When Zn₂GaAl₃O₈ [R3̄m] is calculated with DFT-PBEsol, the G_H is 97.86 GPa, the E_Hill is 252.1 GPa, the elastic tensor component C11 is 347.1 GPa, the elastic tensor component C12 is 127.0 GPa and the elastic tensor component C13 is 113.0 GPa.
We ran PET-OMat-S (machine-learned potential) on SrTiNi₂Bi₂ [R3m] and found that its G_H is 33.17 GPa, its E_Hill is 84.16 GPa, its elastic tensor component C11 is 120.8 GPa, its elastic tensor component C12 is 44.22 GPa, its elastic tensor component C13 is 38.76 GPa and its elastic tensor component C33 is 75.96 GPa.
We ran SevenNet-l3i5 (machine-learned potential) on In3ScO6 [R3] and found that its G_H is 61.15 GPa, its E_Hill is 162.2 GPa, its elastic tensor component C11 is 259.4 GPa, its elastic tensor component C12 is 136.3 GPa, its elastic tensor component C13 is 105.8 GPa and its elastic tensor component C33 is 205.7 GPa.
We ran DFT (r2SCAN) on HfZr₄O₁₀ [I4/m] and found that its G_H is 117.1 GPa, its E_Hill is 305.5 GPa, its elastic tensor component C11 is 512.6 GPa, its elastic tensor component C12 is 162.7 GPa and its elastic tensor component C13 is 104.2 GPa.